First-principles data

adsorbed Mg monomer at a type-B step (triangular microfacet) on Rh(111) by transition-state theory on PBEsol (remark: the same calculation in r2SCAN+rVV10 missed its lab check on barriers) → rate per path of hopping along the step's foot (25 °C) 7e+07 s⁻¹, rate per path of hopping along the step's foot (100 °C) 5.8e+08 s⁻¹, rate per path of hopping along the step's foot (250 °C) 6.5e+09 s⁻¹, rate per path of hopping along the step's foot (400 °C) 2.5e+10 s⁻¹
Si₃Ge (P-4m2) with a substitutional Te concentration of 3.8×10²⁰/cm³ (3.12% of Ge lattice sites), ordered alloy, periodic array of neutral dopants, at the undoped r2SCAN lattice, no spin-orbit coupling by LAK on r2SCAN geometries (remark: not checked against measurements) → theoretical band gap of the undoped host 0.928 eV